| crystal | symmetry | method | calculated bandgap [eV] |
|---|---|---|---|
| V3Ti3C4Si2 | P3m1, trigonal | r2SCAN meta-GGA | 0.00 |